Simulation summary

Task: estimate the rev-vdW-DF2 result for HCN(a) → CH(a) + N(a) on the Ru(0001) surface with a preadsorbed nitrogen density of 5.9 atoms/nm² (A = 1.02 nm²) (remark: not checked against measurements).
Answer: ΔE_rxn (species adsorbed separately) -0.32 eV

Q: What does optB88-vdW//rev-vdW-DF2 give for the reaction Mo(CH2CHCH2)Cp(CO)2* + H* → MoCp(CO)2* + CH3CHCH2* on Mo(321) (remark: this method puts whole depositions too far uphill)?
A: The ΔE_rxn (species adsorbed separately) is -0.43 eV.